DFT results

* gaseous BH2Ph⁻, doublet, anion of: phenylborane: ωB97X-D3(BJ) Hirshfeld charge on the B atom -0.12 e, Hirshfeld charge on each lone H on the central B -0.13 e, Hirshfeld charge on the phenyl ligand -0.62 e, Hirshfeld spin population on the B atom 0.41, Hirshfeld spin population on each lone H on the central B 0.03, Hirshfeld spin population on the phenyl ligand 0.53
* gaseous BH3(OMe2)⁺, doublet, cation of: (dimethyl ether)trihydridoboron: ωB97X-D3(BJ) Hirshfeld charge on the B atom 0.17 e, least positive Hirshfeld charge on one lone H on the central B -0.02 e, most positive Hirshfeld charge on one lone H on the central B 0.09 e, Hirshfeld charge on the dimethyl ether ligand 0.67 e, Hirshfeld spin population on the B atom 0.37, lowest Hirshfeld spin population on one lone H on the central B 0.01
* gaseous BOCl⁺, doublet, cation of: chlorooxoboron: ωB97X-D3(BJ) Hirshfeld charge on the B atom 0.57 e, Hirshfeld charge on the O atom 0.07 e, Hirshfeld charge on the Cl atom 0.35 e, Hirshfeld spin population on the B atom 0.05, Hirshfeld spin population on the O atom 0.84, Hirshfeld spin population on the Cl atom 0.12
* gaseous BH(NH2)2, name: diaminoborane: ωB97X-D3(BJ) Hirshfeld charge on the B atom 0.15 e, Hirshfeld charge on the lone H on the central B -0.07 e, Hirshfeld charge on each amido ligand -0.04 e
* gaseous B(SH)⁺, doublet, cation of: (sulfanyl)boron: ωB97X-D3(BJ) Hirshfeld charge on the B atom 0.54 e, Hirshfeld charge on the sulfanyl ligand 0.46 e, Hirshfeld spin population on the B atom 0.91, Hirshfeld spin population on the sulfanyl ligand 0.10
* gaseous BF3⁻, doublet, anion of: boron trifluoride: ωB97X-D3(BJ) (remark: the ion is at best metastable) Hirshfeld charge on the B atom -0.14 e, Hirshfeld charge on each F atom -0.29 e, Hirshfeld spin population on the B atom 0.78, Hirshfeld spin population on each F atom 0.07
* gaseous BH2(iPr), name: isopropylborane: ωB97X-D3(BJ) Hirshfeld charge on the B atom 0.17 e, Hirshfeld charge on each lone H on the central B -0.07 e, Hirshfeld charge on the isopropyl ligand -0.03 e
* gaseous BMeF⁻, singlet, anion of: fluoro(methyl)boron: ωB97X-D3(BJ) Hirshfeld charge on the B atom -0.43 e, Hirshfeld charge on the methyl ligand -0.31 e, Hirshfeld charge on the F atom -0.25 e
* gaseous BMe2Et⁺, doublet, cation of: ethyldimethylborane: ωB97X-D3(BJ) Hirshfeld charge on the B atom 0.33 e, Hirshfeld charge on each methyl ligand 0.12 e, Hirshfeld charge on the ethyl ligand 0.43 e, Hirshfeld spin population on the B atom 0.20, lowest Hirshfeld spin population on one methyl ligand 0.06, highest Hirshfeld spin population on one methyl ligand 0.11
* gaseous BCl2(acac)⁻, doublet, anion of: (acetylacetonato)dichloroborane: ωB97X-D3(BJ) Hirshfeld charge on the B atom 0.16 e, least positive Hirshfeld charge on one Cl atom -0.29 e, most positive Hirshfeld charge on one Cl atom -0.27 e, Hirshfeld charge on the acetylacetonato ligand -0.60 e, Hirshfeld spin population on the B atom 0.02, lowest Hirshfeld spin population on one Cl atom 0.00
* gaseous BH2(NH2), name: aminoborane: ωB97X-D3(BJ) Hirshfeld charge on the B atom 0.12 e, Hirshfeld charge on each lone H on the central B -0.07 e, Hirshfeld charge on the amido ligand 0.01 e
* gaseous BCl2(NEtMe), name: dichloro(ethylmethylamino)borane: ωB97X-D3(BJ) Hirshfeld charge on the B atom 0.16 e, Hirshfeld charge on each Cl atom -0.10 e, Hirshfeld charge on the ethylmethylamido ligand 0.04 e